Calculated properties

DFT-PBEsol predicts that ScWF₆ in Fm3̄m has a density of states N(E) averaged over approximately EF ± 0.4 eV of 0.902 states/eV per atom.

OFR2 gives Ir₁₀CoAu in C2/m a density of states N(E) averaged over approximately EF ± 0.4 eV of 1.204 states/eV per atom.

DFT-HSE06 predicts that a neutral Ru-on-Ti antisite (next to 1 Al, 8 Ru and 5 Ti) in Ti5Ru8Al3 in P2/m (32-atom cell) has a density of states N(E) averaged over approximately EF ± 0.4 eV of 0.357 states/eV per atom.

DFT-r2SCAN predicts that LaScCu₄ in P6/mmm has a density of states N(E) averaged over approximately EF ± 0.4 eV of 0.658 states/eV per atom.

r²SCAN+D3(BJ) gives SnPt₃SSe₇ in P3m1 a density of states N(E) averaged over approximately EF ± 0.4 eV of 0.124 states/eV per atom.

DFT (LDA) predicts that a neutral Y vacancy (site 3 of 3) in Y5S7 in C2/m (36-atom cell) has a density of states N(E) averaged over approximately EF ± 0.4 eV of 0.020 states/eV per atom.

N12 predicts that the neutral O interstitial in L10 CoNi (32 atoms/cell) has a density of states N(E) averaged over approximately EF ± 0.4 eV of 1.237 states/eV per atom, a spin polarization near the Fermi level of -65.29 % and a largest local magnetic moment (spin contribution) of 1.586 μB.

DFT-HSE06 predicts that As substituting for Si in Mg3Si2 in P4/mbm (1 in 16) has a density of states N(E) averaged over approximately EF ± 0.4 eV of 0.265 states/eV per atom.

DFT-HSE06 predicts that a neutral Si vacancy (site 6 of 6) in Ge5Si9C2 in Pmm2 (32-atom cell) has a density of states N(E) averaged over approximately EF ± 0.4 eV of 0.143 states/eV per atom.

DFT-HSE06 gives B substituting for C (site 2 of 4) in Nb2W5C7 in P-6m2 (4.76% B) a density of states N(E) averaged over approximately EF ± 0.4 eV of 0.310 states/eV per atom.

DFT-r2SCAN gives a neutral S vacancy in Y8NSe3S3 in R-3m (30-atom cell) a density of states N(E) averaged over approximately EF ± 0.4 eV of 0.403 states/eV per atom.

DFT-r2SCAN predicts that a Mn-for-Co substitution in Mo₂IrCo in P4/mmm (1 in every 8 substituted) has a density of states N(E) averaged over approximately EF ± 0.4 eV of 0.731 states/eV per atom.

optB86b-vdW gives Nb₄Rh₄AsP₃ in Pm a density of states N(E) averaged over approximately EF ± 0.4 eV of 0.634 states/eV per atom.

r²SCAN+D3(BJ) gives Au12Ag3Al in P4/mmm a density of states N(E) averaged over approximately EF ± 0.4 eV of 0.283 states/eV per atom.

DFT-r2SCAN gives LaFeCoB₂ in I4̄m2 (remark: doubtful: the average over energy may be far from the value at the Fermi level itself, and can even change the other way) a density of states N(E) averaged over approximately EF ± 0.4 eV of 0.547 states/eV per atom.

DFT (LDA) gives Bi substituting for Pt (site 1 of 2) in VPt3S8 in P-3m1 (1 in 9) a density of states N(E) averaged over approximately EF ± 0.4 eV of 0.328 states/eV per atom, a spin polarization near the Fermi level of 53.80 % and a largest local magnetic moment (spin contribution) of 1.200 μB.